Simulation summary

Crystal & Case & Functional & Remark & Result \\
\hline
GeO$_{2}$/Ge(001) & Ge atom (bonded to 1 O at 1.79 Å and 3 Ge at 2.44 to 2.67 Å; 1.6 Å from the defect's centre; 1.5 Å into the Ge from the interface) at an O vacancy (charge 0; 0.9 Å into the Ge from the interface) in a stack & HSE06 ΔSCF & atoms' shifts narrowly missed their lab check; one small model of the interface & ΔBE (Ge 2p, same atom, with defect minus without) -0.32 eV \\
α-quartz germanium dioxide & H interstitial adjacent to Hf at the Ge position ($\mathrm{H_{i}}$–$\mathrm{Hf_{Ge}}$), charge +1, atom: Ge with 4 O at 1.72 to 1.83 Å, 2.3 Å from the defect & HSE06 ΔSCF on r2SCAN geometries & such values missed their lab check & ΔBE(Ge 2p) vs. defect-free bulk 1.17 eV \\
germanium-I & F interstitial adjacent to substitutional Sn ($\mathrm{F_{i}}$–$\mathrm{Sn_{Ge}}$), at the measured lattice, charge +1, atom: Ge with 1 F at 1.88 Å and 3 Ge at 2.42 to 2.43 Å, 1.9 Å from the defect & PBEsol ΔSCF on r2SCAN geometries & such values missed their lab check; one k-point can split like atoms by about 0.3 eV & ΔBE(Ge 2p) vs. defect-free bulk 0.76 eV \\
pseudomorphic Si$_{0.5}$Ge$_{0.5}$ layer on the Si(001) substrate & Ge atom (bonded to 2 Si at 2.40 to 2.65 Å and 2 Ge at 2.45 to 2.51 Å; 2.1 Å from the defect's centre; 4.6 Å into the Si0.5Ge0.5 from the interface) at a Ge vacancy (charge -2; 3.5 Å into the Si0.5Ge0.5 from the interface) in a stack & r2SCAN ΔSCF on HSE06 geometries & atoms' shifts narrowly missed their lab check; one small model of the interface & Ge 2p binding energy minus its average over interior sites of the Si$_{0.5}$Ge$_{0.5}$ without the defect -0.84 eV \\